{"formula": "defective WZ Ga0.75Sc0.25N ([V_cation] = 4.17% of cation sites, [V_N] = 4.17% of N sites, mutually compensating)", "case": "stress-free, one quasi-random Ga34Sc12N46 cell", "xc": "HSE06", "unit-cell parameter a [Å]": 3.250, "lattice constant c [Å]": 5.228}
{"formula": "β-Ga2O3", "sg": "C2/m", "case": "Ge on Ga's site next to a vacancy of Ga, charge -1, spin 1/2, on the Ga site with 4 O at a mean 1.84 Å and the Ga site with 4 O at a mean 1.84 Å, about Cs symmetry, nucleus: Ga with 6 O at 1.91 to 2.12 Å, 2.01 Å from the atom with the most spin", "xc": "r2SCAN on HSE06 geometries", "remark": "this charge is never the stable one; the isotropic part lacks core polarization; in a test radical the isotropic part was over 25% off the all-electron value", "Fermi contact term for ⁶⁹Ga [MHz]": -82.8, "axial hyperfine coupling constant b of ⁶⁹Ga (with A∥ = a + 2b) [MHz]": 0.44}
{"formula": "MoF + O⁺ + 2e⁻ channel in the electron ionization of gas-phase MoOF", "xc": "CCSD(T)//ωB97X-D3(BJ)", "remark": "not checked against measurements; a large triples correction", "thermochemical threshold at 0 K [eV]": 20.12}
{"formula": "amorphous In-Ga-Zn-O (In:Ga:Zn = 1:3:2)", "case": "O atom (bonded to 2 Ga and 1 Zn; 3.71 Å from the defect) at an O vacancy holding one H (charge -1; as H on metal; the missing O was bonded to 1 In and 2 Ga; nearest metals Ga at 1.8 Å, Ga at 2.0 Å, Ga at 2.8 Å, In at 3.0 Å and Zn at 3.3 Å)", "xc": "LAK on r2SCAN geometries", "remark": "such values missed their lab check; a learned potential made the glass; metals trap two of the electrons, and in HSE06 such forms are almost never as stable as charge +1; includes a lasting rearrangement of the glass", "electric quadrupole coupling constant C_Q of the O-17 nucleus [MHz]": 4.86}
{"formula": "non-crystalline InGaZnO4 with 6.9 surface OH per nm²", "case": "reaction O-H* + O-AlMe2* → (O)2AlMe* + CH4 (later ligand exchange; following O-H* + AlMe3 → O-AlMe2* + CH4; the grafted Al is bonded to one O and one OH of the surface), 1.16 nm² cell", "xc": "HSE06-D3(BJ)//r2SCAN+rVV10", "remark": "not checked against measurements; one patch of a glass that a learned potential made", "net reaction energy to the desorbed, separated products [eV]": -0.45, "ΔE_rxn (adsorbed products, before desorption) [eV]": -0.61, "desorption energy of the gaseous product [eV]": 0.17}
{"formula": "Mo", "sg": "Im-3m", "case": "V on Mo's site at the 1/2⟨111⟩ screw dislocation, Burgers vector 1/2⟨111⟩, line along ⟨111⟩, one defect per 8.1 Å of line", "xc": "PBEsol", "remark": "the same calculation in r2SCAN missed its lab check in other metals; only the best place tried, as it's hardly bound or is repelled", "binding energy to the dislocation (positive = attractive) [eV]": 0.02}
{"formula": "monoclinic HfO2", "sg": "P21/c", "case": "Cu on Hf's site, net spin 2 μB at charge -1 and 1 μB at charge -2, in a metastable form at charge -2", "xc": "HSE06", "remark": "the spin is unsure", "(-1/-2) CTL above the VBM [eV]": 1.71, "(-1/-2) CTL below the CBM [eV]": 4.01}
{"formula": "free pair of neutral boron and manganese atoms", "case": "lowest electronic state found, head-on collision, by centre-of-mass energy", "xc": "scalar-relativistic PBE0", "remark": "not checked against measurements", "distance of closest approach at 1 eV [Å]": 1.377, "distance of closest approach at 3 eV [Å]": 1.264, "distance of closest approach at 10 eV [Å]": 1.086, "distance of closest approach at 30 eV [Å]": 0.898, "distance of closest approach at 100 eV [Å]": 0.684, "distance of closest approach at 300 eV [Å]": 0.4973}
{"formula": "alpha-cristobalite SiO2 (101) surface carrying 4.9 × 10¹⁴ single silanols/cm²", "case": "band of the skeletal bend at Si bonded to C and three O (mixed with the skeletal bend at C bonded to two C and Si; skeletal bend at CH bonded to two C; one mode per cell) at the reacting site after the step O-H* + SiPh(OMe)3 → O-SiPh(OMe)2* + MeOH, 1.6 nm² cell", "xc": "PBEsol", "remark": "such values missed their lab check in r2SCAN+rVV10; the product may have lower forms", "harmonic vibrational frequency [cm-1]": 476}
{"formula": "Hf(NMe2)4 adsorbed on hydroxylated anatase TiO2(001), with 4.7 terminal OH per nm²", "case": "coverage 0.78 per nm², reacted: HfC8H25N4 (with H from the surface, on O and Ti)", "xc": "rev-vdW-DF2//r2SCAN+rVV10", "remark": "not checked against measurements; the real surface's reconstruction is left out; other products may be lower", "reactive adsorption energy relative to the gas-phase molecule (negative = exothermic) [eV]": -2.08}
{"formula": "Si", "sg": "P6_3/mmc, No. 194", "case": "extrinsic SF on (0001)", "xc": "r2SCAN", "expansion normal to the fault plane [Å]": -0.074}
{"formula": "2H-AlN", "case": "boron-on-aluminum substitution neighboring a magnesium-on-aluminum substitution, in its lowest form at each charge", "xc": "HSE06", "remark": "not checked against measurements", "ε(+1/0) − E_VBM at ΔV/V = -1.5% (hydrostatic) [eV]": 0.214, "ε(+1/0) − E_VBM at ΔV/V = +1.5% (hydrostatic) [eV]": 0.255, "(+1/0) charge transition level above the VBM at -2% biaxial strain in the (001) plane [eV]": 0.280, "(+1/0) charge transition level above the VBM at +2% biaxial strain in the (001) plane [eV]": 0.166, "thermodynamic transition level (+1/0) relative to the valence band maximum, uniaxial stress along [100] giving -1% strain, energetically preferred orientation [eV]": 0.246, "thermodynamic transition level (+1/0) relative to the valence band maximum, uniaxial stress along [100] giving +1% strain, energetically preferred orientation [eV]": 0.220}
{"formula": "Si0.5Ge0.5(100)-(2×1) with the dangling bond of every dimer atom saturated by one H", "case": "C atom (in C4H10Al; bonded to 2 H, C and Al; one of 2 alike) of reacted AlEt3 (split into C4H10Al (on Ge) and C2H5 (on Si)), coverage 0.82 per nm²", "xc": "r2SCAN on r2SCAN+rVV10 geometries", "remark": "one random arrangement of the alloy; other products may be lower", "Bader charge on C in the ground state [e]": -0.66, "Bader charge of C with the core hole (hole charge included) [e]": -1.35, "change in adsorbate Bader electron population from the ground state to the core-hole state (overestimates electron transfer)": 0.21}
{"formula": "gas-phase electron-impact dissociative ionization BH3(CO) + e⁻ → CO⁺ + BH3 + 2e⁻", "xc": "B2GP-PLYP-D3(BJ)//ωB97X-D3(BJ)", "remark": "not checked against measurements", "thermochemical threshold at 0 K [eV]": 15.04}
{"formula": "gas-phase dissociative electron attachment e⁻ + InMe(OSiH3) → In(OSiH3) + CH3⁻", "xc": "r2SCAN-D4//ωB97X-D3(BJ)", "remark": "not checked against measurements", "thermochemical threshold at 0 K [eV]": 0.66}
{"formula": "loss of one O atom from adsorbed CH3CH(CH3)NC(CH3)NC(CH3)2O to the Cu(111) surface, leaving CH3CH(CH3)NC(CH3)NC(CH3)CH3* and O*", "xc": "r2SCAN+rVV10//rev-vdW-DF2", "remark": "not checked against measurements", "reaction energy with each species adsorbed separately [eV]": 0.89}
{"formula": "SnF + O⁺ + 2e⁻ channel in the electron ionization of gas-phase SnOF", "xc": "ωB97M-V//ωB97X-D3(BJ)", "remark": "not checked against measurements", "thermochemical threshold at 0 K [eV]": 17.22}
{"formula": "GaF3(01-12) at its fivefold site", "case": "ligand transfer F* + Si(CH3)4 → CH3* + SiF(CH3)3, which hands CH3 to a top Ga atom (originally bonded to 5 F), 2.01 nm² cell", "xc": "r2SCAN+rVV10", "interatomic C-Ga distance in the activated complex (bond made by the reaction) [Å]": 1.98, "interatomic Si-F distance in the activated complex (bond made by the reaction) [Å]": 2.15, "interatomic Si-C distance in the activated complex (bond cleaved by the reaction) [Å]": 2.57, "interatomic F-Ga distance in the activated complex (bond cleaved by the reaction) [Å]": 1.83, "lower bound on the imaginary frequency of the first-order saddle point [cm-1]": 127}
{"formula": "fragmentation of surface-bound SiBr3N(CH3)2 into surface-bound N(CH3)2 and SiBr3 on the Si-terminated (021) plane of C49-type TiSi2 (a shortest, b longest)", "xc": "optB88-vdW//rev-vdW-DF2", "remark": "not checked against measurements", "reaction energy with each species adsorbed separately [eV]": -0.80}
{"formula": "gaseous AsMe2(NCO)", "case": "name: (isocyanato)dimethylarsine", "xc": "PBE0-D3(BJ)//ωB97X-D3(BJ)", "remark": "not checked against measurements", "vertical ionization potential [eV]": 9.01, "adiabatic ionisation energy [eV]": 8.47, "EA_ad (anion is a loosely bound fragment complex) [eV]": 0.35, "anion VDE (anion is a weakly bound complex of fragments) [eV]": 2.78}
{"formula": "gas-phase negative ion formation via e⁻ + TiF3(NH2) → TiF2(NH2) + F⁻", "xc": "CCSD(T)//ωB97X-D3(BJ)", "remark": "not checked against measurements", "thermochemical threshold at 0 K [eV]": 2.49}
{"formula": "Zn", "sg": "P6_3/mmc, No. 194", "case": "shear displacement of 1/3[-1-123] across the (11-22) slip plane", "xc": "PBEsol on r2SCAN geometries", "remark": "not checked against measurements", "unstable stacking energy, atoms relaxed only perpendicular to the fault plane [mJ/m²]": 645}
{"formula": "the gas-phase dissociative ionization e⁻ + GeEt2Cl2 → GeEt2Cl + Cl⁺ + 2 e⁻", "xc": "r2SCAN-D4//ωB97X-D3(BJ)", "remark": "not checked against measurements", "thermochemical threshold at 0 K [eV]": 17.27}
{"formula": "hydroxyl-covered (0001) face of alpha-Al2O3 bearing 15.3 bridged OH groups per square nanometre", "case": "F atom (in F4P; bonded to P; F-P 1.55 Å; one of 2 alike) of reacted PF5 (split into F4HOP (with OH from the slab, with no bond to the surface) and F (on Al)), coverage 0.73 per nm²", "xc": "r2SCAN+rVV10", "remark": "other products may be lower", "height z (z = 0 at the top heavy atom of the adsorbate-free surface) [Å]": 4.5}